DFT results

compound & case & method & remark & computed mean energy of the minority-spin In p level in the gap (above the valence band edge) [eV] & computed bottom of the minority-spin In p level in the gap (above the valence band edge) [eV] & computed top of the minority-spin In p level in the gap (above the valence band edge) [eV] & filling of the minority-spin In p level in the gap [%] & share on In of the minority-spin In p level in the gap [%] \\
\hline
3C-SiC (F-43m) with In on 6.25% of the C sites (3.0×10²¹ cm⁻³) & periodic array of neutral dopants, at the undoped r2SCAN lattice, no spin-orbit coupling & LAK on r2SCAN geometries & not checked against measurements; the valence band edge is ill-defined & 1.67 & 1.18 & 2.12 & 66 & 31 \\